- RuBaO$_2$S [P4/mmm]: DFT-r2SCAN electronic DOS in a window of about ±0.2 eV centered on the Fermi energy 0.310 states/eV per atom, spin polarization around the Fermi energy -50.63 %
- CoCdO$_2$ [R$\bar{3}$m]: DFT-PBE (remark: doubtful: the average over energy may be far from the value at the Fermi level itself, and can even change the other way) electronic DOS in a window of about ±0.2 eV centered on the Fermi energy 0.962 states/eV per atom
- GaV$_2$N MAX phase, under uniaxial strain of +2% in the [0001] direction, other dimensions fixed: DFT-PBEsol electronic DOS in a window of about ±0.2 eV centered on the Fermi energy 0.806 states/eV per atom, ΔE vs. the undeformed cell 4.562 meV/atom, uniaxial stress (tension positive) 6.019 GPa
- ZnAc$_2$Ge [Fm$\bar{3}$m], same cell size and shape as Ac$_2$ZnSn: DFT (LDA) electronic DOS in a window of about ±0.2 eV centered on the Fermi energy 0.974 states/eV per atom, average Fermi velocity 3.612 10⁵ m/s
- NbHfC$_2$ [R$\bar{3}$m]: DFT-r2SCAN electronic DOS in a window of about ±0.2 eV centered on the Fermi energy 0.305 states/eV per atom, average Fermi velocity 6.682 10⁵ m/s
- S [Pm$\bar{3}$m]: vdW-DF-C09 electronic DOS in a window of about ±0.2 eV centered on the Fermi energy 0.455 states/eV per atom, average Fermi velocity 14.82 10⁵ m/s
- VGe$_2$Sb [R3m]: DFT-PBE electronic DOS in a window of about ±0.2 eV centered on the Fermi energy 0.749 states/eV per atom, average Fermi velocity 2.493 10⁵ m/s
- Nb$_3$Sb [Pm$\bar{3}$n], +1.6% biaxial strain parallel to (001): DFT-PBEsol (remark: doubtful) electronic DOS in a window of about ±0.2 eV centered on the Fermi energy 0.484 states/eV per atom
- ZrSiS$_4$ [R$\bar{3}$m]: r²SCAN+rVV10 electronic DOS in a window of about ±0.2 eV centered on the Fermi energy 0.461 states/eV per atom
- W$_2$NbGe$_3$Si$_3$ [I4mm], +1% biaxial strain parallel to (100): DFT-PBEsol electronic DOS in a window of about ±0.2 eV centered on the Fermi energy 0.254 states/eV per atom, avg. in-plane stress (+ = tension) 3.391 GPa
- Ga$_2$ZnTi [P4/mmm], +1% uniaxial strain parallel to [001]: DFT-PBEsol electronic DOS in a window of about ±0.2 eV centered on the Fermi energy 0.306 states/eV per atom, average Fermi velocity 6.355 10⁵ m/s
- MoTaSe$_4$ [P$\bar{6}$m2], +1.6% uniaxial strain parallel to [11$\bar{2}$0]: rev-vdW-DF2 electronic DOS in a window of about ±0.2 eV centered on the Fermi energy 0.437 states/eV per atom
- Cd$_2$SnSe$_2$Te [P3m1], at a pressure of 1.5 GPa: DFT-r2SCAN electronic DOS in a window of about ±0.2 eV centered on the Fermi energy 0.120 states/eV per atom
- Pb$_2$TeS [Imma], same cell size and shape as In$_2$TeS: SCAN electronic DOS in a window of about ±0.2 eV centered on the Fermi energy 0.225 states/eV per atom
- B2 HgTe: DFT-r2SCAN electronic DOS in a window of about ±0.2 eV centered on the Fermi energy 0.777 states/eV per atom, average Fermi velocity 7.558 10⁵ m/s
- SnVS$_4$, two-dimensional structure: DFT-PBE electronic DOS in a window of about ±0.2 eV centered on the Fermi energy 0.441 states/eV per atom
- Nb$_2$PdS$_6$ [C2/m]: rev-vdW-DF2 electronic DOS in a window of about ±0.2 eV centered on the Fermi energy 0.170 states/eV per atom
- AgTe [F$\bar{4}$3m], same cell size and shape as AgSe: MS2 electronic DOS in a window of about ±0.2 eV centered on the Fermi energy 0.620 states/eV per atom, average Fermi velocity 7.543 10⁵ m/s
- beta-WP$_2$: TPSS electronic DOS in a window of about ±0.2 eV centered on the Fermi energy 0.182 states/eV per atom
- Cr3GaO [Pm-3m], at 15 GPa: DFT-PBE electronic DOS in a window of about ±0.2 eV centered on the Fermi energy 0.899 states/eV per atom
- SrSn3 [Pm-3m], on the lattice of SrPb3: DFT-PBE (remark: doubtful) electronic DOS in a window of about ±0.2 eV centered on the Fermi energy 0.450 states/eV per atom, average Fermi velocity 4.400 10⁵ m/s
- ZrWS2 [Pmm2]: DFT-PBE electronic DOS in a window of about ±0.2 eV centered on the Fermi energy 0.547 states/eV per atom, average Fermi velocity 4.630 10⁵ m/s
- Zr5CN4 [C2/m], +3% biaxial strain in the (100) plane: DFT (LDA) electronic DOS in a window of about ±0.2 eV centered on the Fermi energy 0.293 states/eV per atom
- InBAs$_2$ [R3m]: DFT-r2SCAN electronic DOS in a window of about ±0.2 eV centered on the Fermi energy 0.050 states/eV per atom